Simulation summary

the gas-phase ion-pair formation e⁻ + Hf(NHMe)(NMe2)3 → Hf(NMe2)3⁺ + NHMe⁻ + e⁻ was studied in ωB97M-V//ωB97X-D3(BJ) (remark: not checked against measurements), where its thermodynamic threshold (T = 0 K) equals 9.21 eV.
Within LAK on r2SCAN geometries, a Zn atom (neighbours O at 2.01, 2.07 and 2.21 Å; H at 1.63 and 1.79 Å; nearest metal Ga at 2.95 Å; 1.63 Å from the defect) at an O vacancy holding two H (charge 0; as two H on metals; the missing O was bonded to 2 Ga and 2 Zn; nearest metals Zn at 1.7 Å, Ga at 2.0 Å, Ga at 2.2 Å, Zn at 2.4 Å and Zn at 3.5 Å) in non-crystalline Ga-Zn oxide of metal composition Ga:Zn = 2:1 (remark: such values missed their lab check; a learned potential made the glass) is found to have a zinc-67 quadrupolar coupling C_Q of 8.1 MHz and a ηQ of 0.62.
The (Ti_Hf–V_O) defect complex in ferroelectric orthorhombic hafnia (charge -1, spin 1/2, on the O site with 4 Hf at a mean 2.18 Å, about C1 symmetry, nucleus: Hf with 7 O at 2.03 to 2.25 Å, 3.91 Å from the atom with the most spin) was studied in DD-PBE0 on HSE06 geometries (remark: the electron may be partly the host's own), where its atomic spin population (Voronoi partitioning) equals 0.003 electrons.
Within HSE06 on r2SCAN geometries, an O atom (bonded to 3 In and 1 Zn; 3.00 Å from the defect) at an O vacancy holding two H (charge +2; as one H on metal and a hydroxyl; the missing O was bonded to 4 In; nearest metals In at 2.1 Å, In at 2.3 Å, In at 2.3 Å, In at 2.6 Å and Ga at 3.5 Å) in amorphous oxide with a metal composition of In:Ga:Zn = 3:1:2 (remark: such values missed their lab check; a learned potential made the glass; the sign means little, as η is near 1) is found to have a NQCC C_Q for ¹⁷O of 2.50 MHz.
an O vacancy near the HfO2/SiO2/Si0.5Ge0.5(001) interface (Si0.5Ge0.5 strained to Si) (0.3 Å into the Si0.5Ge0.5 from interface 1, the upper (001) face of Si0.5Ge0.5 against SiO2, total charge 0, reaction: Si-Si + HF → Si-F + H-Si) was studied in r2SCAN+rVV10 (remark: one path at one site in one model; an end point may not be fully relaxed; more than one step, with one saddle converged; not checked against measurements), where its activation energy of the reverse reaction equals 1.75 eV.
SiH2* on Ir(100) was studied in RPBE//rev-vdW-DF2 (remark: the same calculation in rev-vdW-DF2 missed its lab check), where its ΔEf [SiH4(g)/H2(g) reference] equals -1.44 eV.
Within HSE06, the (Cl_O–Y_Zr) defect complex in monoclinic zirconium dioxide (P2_1/c, no. 14) (charge +1, spin 1/2, on the O site with 3 Zr at a mean 2.09 Å, about C1 symmetry, nucleus: Y with 6 O at 2.17 to 2.36 Å and 1 Cl at 2.74 Å, part of the defect, 3.76 Å from the atom with the most spin) (remark: this charge is never the stable one; the isotropic part lacks core polarization) is found to have a ⁸⁹Y isotropic hyperfine coupling constant of 0.32 MHz and a ⁸⁹Y uniaxial hyperfine constant (A∥ − a_iso)/2 of -0.05 MHz.
Within HSE06 ΔSCF on r2SCAN+rVV10 geometries, a C atom (bonded to 2 H, O and C; one of 4 alike) of intact adsorbed Hf(OEt)4 on CH3-functionalized a-SiO2 with 4.1 Si-CH3 sites per nm² (θ = 0.34 nm⁻²) (remark: its lab check passed, but had no case like this; one small patch, and a learned potential made the glass) is found to have a C 1s core-level binding energy (CLBE, from the surface's pre-adsorption vacuum level, aligned to one measured peak) of 290.96 eV.
Within HSE06 ΔSCF on r2SCAN+rVV10 geometries, a Si atom (bonded to 3 O and C) of intact adsorbed SiPh(OMe)3 on Al2O3 (amorphous, 7.2 surface OH per nm²) (θ = 0.45 nm⁻²) (remark: its lab check passed, but had no case like this; one small patch, and a learned potential made the glass; the surface is metastable, as it has a lower form) is found to have a Si 2p3/2 core-level binding energy (CLBE, from the surface's pre-adsorption vacuum level, aligned to one measured peak) of 107.89 eV.
the gas-phase dissociative ionization e⁻ + Ga(NMe2) → Ga + NMe2⁺ (rearranged) + 2 e⁻ was studied in CCSD(T)//ωB97X-D3(BJ) (remark: not checked against measurements), where its thermodynamic threshold (T = 0 K) equals 8.92 eV.
Within r²SCAN, Br_i in hexagonal vanadium disilicide (P6_222, no. 180) (Br kicks out one Si and occupies its site, HBr and H2 partial pressures of 1 bar each, neglecting compound formation) (remark: not checked against measurements; the lowest interstitial has a host atom off its site, which may take a high barrier to reach; in the undisturbed crystal it would dissolve less, bind to vacancies much more strongly and perhaps move faster) is found to have a common logarithm of the equilibrium Br-to-host atom ratio in solid solution at 100 °C of -121.1, a common logarithm of the equilibrium Br-to-host atom ratio in solid solution at 400 °C of -69.4 and a common logarithm of the equilibrium Br-to-host atom ratio in solid solution at 800 °C of -45.4.
An In atom (bonded to 4 O and 1 H; to 5 O without the defect; 2.13 Å from the defect) at an O vacancy holding one H (charge +1; as H on metal; the missing O was bonded to 2 In and 1 Zn; nearest metals In at 2.0 Å, Zn at 2.1 Å, In at 2.1 Å, Zn at 2.9 Å and Ga at 3.6 Å) in amorphous oxide with a metal composition of In:Ga:Zn = 2:1:2 was studied in HSE06 on r2SCAN geometries (remark: such values missed their lab check, which had only other elements; a learned potential made the glass; the sign means little, as η is near 1), where its ¹¹⁵In nuclear quadrupole coupling constant (C_Q) equals 236 MHz.
a single In adatom on monolayer MoSe2 was studied in transition-state theory on rev-vdW-DF2 with r2SCAN+rVV10's prefactor (remark: the same calculation in r2SCAN+rVV10 missed its lab check on barriers; the program warned about an electronic state), where its hop frequency per pathway in the easiest direction at 25 °C equals 7e+10 s⁻¹.
Within PBEsol on HSE06 geometries, W on Hf's site next to Y on Zr's site in HfZrO4 (Pc) (polar orthorhombic phase, Hf and Zr in alternate (001) planes, charge -1, spin 1, about C1 symmetry, nucleus: W with 7 O at 1.96 to 2.28 Å, part of the defect and with the most spin) (remark: transition-metal guests' couplings missed their lab check; much of the isotropic part may be the PAW potential's error; the PAW potential made test molecules' isotropic parts too large; the orbital term is left out, and may be large; the isotropic part lacks core polarization) is found to have an isotropic component of the ¹⁸³W hyperfine interaction of -108 MHz.
Within harmonic transition-state theory on optB88-vdW//rev-vdW-DF2, the surface step Hf(NH)I3* + H* → Hf(NH)I2* + HI* on the Hf/N-terminated (100) face of HfN (remark: the same calculation in rev-vdW-DF2 missed its lab check on barriers; freeing the products takes more than this barrier; a reactant or product has no intact minimum) is found to have a log10 of the forward rate constant in site⁻¹ s⁻¹ at 200 °C and unit coverages of -18.5, a log10 of the forward rate constant in site⁻¹ s⁻¹ at 300 °C and unit coverages of -13.0 and a log10 of the forward rate constant in site⁻¹ s⁻¹ at 400 °C and unit coverages of -9.1.
Within r2SCAN+rVV10, a single Ag atom adsorbed on Rh(111) at a biaxial strain of −3% (remark: this method missed its lab check on metal adatoms; the slab's magnetism may be an artefact) is found to have an energy change on adsorbing an isolated atom on the surface (negative if bound) of -2.832 eV.
non-ferroelectric orthorhombic Hf0.5Zr0.5O2 with Pbcn symmetry (lattice-matched to the polar phase's (011) plane under +3% biaxial strain, own minimum-energy orientation, cation disorder from a single Hf16Zr16O64 SQS) was studied in r²SCAN (remark: not checked against measurements), where its ΔE relative to the polar Pca2_1 film equals 29.6 meV per formula unit.
Within r2SCAN+rVV10//rev-vdW-DF2, the reaction Ni(tmeda)Cl2* → NiCl2* + tmeda* on Ni/Si-terminated NiSi(111) precovered with 7.8 Ni per nm² (1.54 nm² cell, tmeda: tetramethylethylenediamine) (remark: the same calculation in rev-vdW-DF2 missed its lab check on clean surfaces' barriers; the path may rise further; only an estimate, as no saddle converged; may be bound too weakly, as this method favours another spin) is found to have a transition-state energy relative to the gas-phase reactant of -2.27 eV.
The reaction Ga(tfac)2* + F* → Ga vacancy + GaF(tfac)2(g) (tfac = trifluoroacetylacetonate) at a top Ga atom (originally bonded to 5 F) on (01-12) GaF3 at the fivefold site (2.01 nm^2 surface supercell) was studied in HSE06-D3(BJ)//r2SCAN+rVV10 (remark: not checked against measurements; a state may be metastable), where its energy change on desorption of the etch product equals 3.56 eV.
Within rev-vdW-DF2, an ordered monolayer of the thiol C6H5F9S (R-SH → RS* + H*, R = 1H,1H,2H,2H-perfluorohexyl, H* on a surface anion) on pristine anatase TiO2(101) (surface density 2.07 molecules per nm², 2 in each cell) (remark: protons moved, so the layer isn't quite the equation's product) is found to have a tail gauche bond count of 0 per cell, a mean number of surface anchoring bonds of 1 per molecule and a mean S_ads–Ti_surf bond length of 2.71 Å.
an O dangling bond (backed by one Si) with added F near the interface of SiO2 on Si(001) (depth in a-SiO2 = 4.0 Å, relative to interface 1) was studied in r²SCAN (remark: one site in one model; a lower structure may be missing; the passivant doesn't stay bonded at the defect; the defect moves or rebonds away from this site; the same calculation in HSE06 missed its lab check), where its thermodynamic transition level ε(-1/-2) relative to the Si valence band maximum equals 0.26 eV.
gaseous OsO4 (name: osmium tetroxide) was studied in binary-encounter-Bethe (BEB) theory on G0W0 levels//ωB97X-D3(BJ) (remark: not checked against measurements), where its total EI cross section (15 eV) equals 0.477 Å², its total EI cross section (20 eV) equals 2.23 Å², its total EI cross section (30 eV) equals 5.32 Å², its total EI cross section (50 eV) equals 8.47 Å², its total EI cross section (70 eV) equals 9.61 Å² and its total EI cross section (100 eV) equals 9.98 Å².
the reaction Ru(Me-amd)* → Ru* + Me-amd* on Ru(10-15) precovered with 13.3 O per nm² (1.35 nm² cell, Me-amd: N,N'-dimethylacetamidinate) was studied in harmonic transition-state theory on r2SCAN+rVV10//rev-vdW-DF2 (remark: the same calculation in rev-vdW-DF2 missed its lab check on clean surfaces' barriers; the layer rearranges into a higher form than its reference, and a lower one may exist; the search may have missed a lower arrangement of the layer; no saddle, and the path may rise further; may be too fast, as any rise to the separated fragments isn't counted), where its common logarithm of the rate constant of the back reaction in s⁻¹ per site, at 300 °C and unit coverages equals 12.8.
Within RPBE at r2SCAN's lattice, Ge on Ga's site next to interstitial O in beta-Ga2O3 (C2/m) (charge +1, at a 6-fold site of Ga and a 3-fold site of O, C1 symmetry) is found to have a length of the defect's O-O bond of 1.435 Å.
Ti2Ni-type PdMg2 (DFT-r2SCAN optimised crystal structure) was studied in LAK, where its resistivity–mean free path product, constant-λ approximation equals 16.7 ×10⁻¹⁶ Ω m².
Within CCSD(T)//ωB97X-D3(BJ), the gas-phase dissociative ionization e⁻ + MnMe(CO)3 → MnMe(CO)2⁺ + CO + 2 e⁻ (remark: not checked against measurements; a large triples correction; a ground state's spin is unsure) is found to have a thermodynamic threshold (T = 0 K) of 7.50 eV.
Within LAK on r2SCAN geometries, an O atom (bonded to 1 In and 3 Zn; to 1 In and 2 Zn without the defect; 3.93 Å from the defect) at interstitial H (charge +1; as a hydroxyl; nearest metals Zn at 2.2 Å, In at 2.5 Å, Zn at 2.5 Å, In at 2.5 Å and In at 2.6 Å) in amorphous oxide with a metal composition of In:Ga:Zn = 5:1:6 (remark: such values missed their lab check; a learned potential made the glass) is found to have a NQCC C_Q for ¹⁷O of -3.01 MHz.
Ti-site Bi in amorphous Ru50Ti50 (mean across local environments, one per site) was studied in r²SCAN (remark: this method missed its lab check; a learned potential made the glass; only 1 site gave a value; sites were chosen for an easy hop of the host's atom), where its ΔEa vs Ti self-diffusion, vacancy hop (barrier difference − binding) equals -1.09 eV.
Within LDA on r2SCAN+rVV10 geometries, a polar orthorhombic HfO2(111) thin film (space group Pca2_1) with gold (111) top and bottom electrodes shorted together (6 cation monolayers, single-domain state, abrupt contacts to face-centred cubic Au strained onto the film, P defined relative to centrosymmetric cubic fluorite) (remark: the same calculation in HSE06 missed its lab check; the electrode is strained by up to 7.7%; an electrode reconstructed) is found to have an EC − EF at the interface that the polarisation points away from of 2.21 eV, an n-type SBH (polarization into the interface) of 1.70 eV, a p-type SBH (polarization away from the interface) of 2.06 eV and an EF − EV at the interface that the polarisation points towards of 2.57 eV.
Within PBE0-D3(BJ)/SMD//B3LYP-D4, Si–O bond cleavage in the low-k organosilicate cluster model Si(OSiH3)(CH3)2–OSiH3 by HF2⁻ with NH4⁺ in aqueous solution (reactants plus 3 explicit H2O, preformed etchant complex conc. 1 M, associative mechanism) (remark: this method missed its lab check) is found to have a reactant-complex free energy at 25 °C, referenced to the free reactants of 25.4 kJ/mol, a first transition-state free energy with respect to infinitely separated reactants (silicon–fluorine bond formation and hydrogen transfer, 25 °C) of 80.8 kJ/mol, a Gibbs free energy of the intermediate (adduct) relative to the separated reactants at 25 °C of 71.9 kJ/mol, a Gibbs energy change from the separated reactants to transition state 2 (Si–O bond scission accompanied by 2 hydrogen transfers) at 25 °C of 78.5 kJ/mol and a ΔGPC relative to isolated reactants (T = 25 °C) of 32.7 kJ/mol.
Ca interstitial at the 30° Shockley partial dislocation in cubic silicon (Fd-3m, no. 227) (Burgers vector 1/6⟨112⟩, line along ⟨110⟩, glide plane (111), core structure: glide set, with its core atoms paired along the line, one defect per 15.4 Å of line) was studied in dielectric-dependent r2SCAN hybrid on r2SCAN geometries (remark: the same calculation in r2SCAN missed its lab check), where its defect–dislocation binding energy for q = +2, positive for attraction equals 2.58 eV.
Within HSE06, N on O's site near the interface of Al2O3 on GaN(0001) (2.7 Å into the amorphous Al2O3 from interface 1, the Ga face, (0001), of GaN against Al2O3, at a site bonded to 3 Al) (remark: one site in one model) is found to have an integrated spin density in charge state 0 of 1 μ_B, a length of the shortest bond formed by the N atom, with Al, charge state 0 of 1.868 Å, a q_IAO(N), charge state 0 of -0.74 e and a largest atomic Hirshfeld spin population, on N, charge state 0 of 0.76 μ_B.